AlN (aluminum nitride), Cr_i | HSE06 hybrid DFT | closest chromium–nitrogen distance, charge state +3 1.94 Å | closest chromium–nitrogen distance, charge state +2 2.04 Å | closest chromium–nitrogen distance, charge state +1 2.11 Å | closest chromium–nitrogen distance, charge state 0 2.14 Å